DFT results

amorphous InGaZnO_x (In/Ga/Zn molar ratio 1/1/2), Zn atom (neighbours O at 1.86, 1.98 and 2.02 Å; H at 1.63 Å; nearest metal Ga at 2.90 Å; 1.63 Å from the defect) at interstitial H (charge -1; as H on metal; nearest metals Zn at 1.6 Å, In at 1.9 Å, Ga at 2.5 Å, Ga at 3.0 Å and Ga at 3.4 Å); r2SCAN ΔSCF (remark: not checked against measurements; a learned potential made the glass; usually not the lowest form at this charge; includes a lasting rearrangement of the glass; without the cell's charged background, about 0.2 eV higher per unit of positive charge); XPS chemical shift ΔEb of the Zn 2p level relative to its mean in the defect-free film -0.17 eV
amorphous InGaZnO4, Zn atom (with a share of the trapped electrons; neighbours O at 1.92, 1.99 and 2.04 Å; nearest metal Zn at 2.47 Å; 1.81 Å from the defect) at an O vacancy with one H 2.7 Å away (charge -1; as H on metal; the missing O was bonded to 1 In and 2 Zn; the metals nearest to the vacant site are Zn at 1.2 Å, Zn at 1.8 Å, In at 2.3 Å, Ga at 2.9 Å and Ga at 2.9 Å); HSE06 ΔSCF on r2SCAN geometries (remark: not checked against measurements; a learned potential made the glass; metals trap two of the electrons, and in HSE06 such forms are almost never as stable as charge +1; without the cell's charged background, about 0.2 eV higher per unit of positive charge); XPS chemical shift ΔEb of the Zn 2p level relative to its mean in the defect-free film -0.48 eV
amorphous In-Ga-Zn oxide (In:Ga:Zn = 1:4:1), Zn atom (neighbours O at 1.90, 1.95, 2.01, 2.24 and 2.33 Å; nearest metal Ga at 2.83 Å), defect-free, quenched sample 8; LAK ΔSCF on r2SCAN geometries (remark: not checked against measurements; a learned potential made the glass); XPS chemical shift ΔEb of the Zn 2p level relative to its mean in the defect-free film -0.46 eV
amorphous In-Ga-Zn oxide (In:Ga:Zn = 5:1:3), Zn atom (neighbours O at 1.90, 1.97, 1.98 and 2.00 Å; nearest metal Zn at 2.68 Å), defect-free, quenched sample 6; LAK ΔSCF on r2SCAN geometries (remark: not checked against measurements; a learned potential made the glass); XPS chemical shift ΔEb of the Zn 2p level relative to its mean in the defect-free film -0.03 eV
a-In-Zn-O (cation ratio In:Zn = 1:3), Zn atom (with a share of the trapped electrons; neighbours O at 1.98, 2.05 and 2.10 Å; nearest metal Zn at 2.45 Å; 4.29 Å from the defect) at interstitial H (charge -1; as a hydroxyl; nearest metals Zn at 2.4 Å, Zn at 2.4 Å, Zn at 2.7 Å, Zn at 2.8 Å and Zn at 2.9 Å); r2SCAN ΔSCF (remark: not checked against measurements; a learned potential made the glass; it may ionize in a larger cell; metals trap two of the electrons, and in HSE06 such forms are almost never as stable as charge +1; includes a lasting rearrangement of the glass; without the cell's charged background, about 0.2 eV higher per unit of positive charge); XPS chemical shift ΔEb of the Zn 2p level relative to its mean in the defect-free film -0.08 eV
a-Ga-Zn-O (cation ratio Ga:Zn = 1:1), Zn atom (neighbours O at 1.95, 2.09, 2.14 and 2.46 Å; H at 1.67 Å; nearest metal Zn at 2.88 Å; 1.67 Å from the defect) at an O vacancy holding one H (charge +1; as H on metal; the missing O was bonded to 1 Ga and 2 Zn; nearest metals Zn at 1.7 Å, Zn at 2.0 Å, Ga at 2.9 Å, Ga at 3.0 Å and Ga at 3.4 Å); LAK ΔSCF on r2SCAN geometries (remark: not checked against measurements; a learned potential made the glass; without the cell's charged background, about 0.2 eV higher per unit of positive charge); XPS chemical shift ΔEb of the Zn 2p level relative to its mean in the defect-free film 0.55 eV
amorphous InGaZnO_x (In/Ga/Zn molar ratio 2/1/2), Zn atom (neighbours O at 1.85, 1.86 and 1.99 Å; nearest metal Zn at 2.86 Å; 1.99 Å from the defect) at an O vacancy (charge +2; the missing O was bonded to 3 In and 1 Zn; nearest metals Zn at 2.0 Å, In at 2.2 Å, In at 2.6 Å, Zn at 2.8 Å and In at 3.2 Å); HSE06 ΔSCF on r2SCAN geometries (remark: not checked against measurements; a learned potential made the glass; without the cell's charged background, about 0.2 eV higher per unit of positive charge); XPS chemical shift ΔEb of the Zn 2p level relative to its mean in the defect-free film 0.71 eV
a-Ga-Zn-O (cation ratio Ga:Zn = 5:1), Zn atom (neighbours O at 1.91, 1.96, 2.02 and 2.05 Å; nearest metal Ga at 2.72 Å), quenched sample no. 6, free of defects; LAK ΔSCF on r2SCAN geometries (remark: not checked against measurements; a learned potential made the glass); XPS chemical shift ΔEb of the Zn 2p level relative to its mean in the defect-free film 0.01 eV